With r²SCAN, we obtain for Ta2FeOsAl2 (102) (space group P4/mmm) a surface energy γ of 2.2 J/m2.
Calculations on LiIn14RuO24 (space group P-1) with r²SCAN yield a formation enthalpy of -1.8 eV atom⁻¹.
With r²SCAN, we obtain for the (001) surface of Mo3Au2Si4 (space group I4/mmm) a surface energy γ of 1.4 J/m2.
With r²SCAN+rVV10, we obtain for K3BiS4 (space group I-43m) a magnetic moment of 0.0 Bohr magnetons per atom.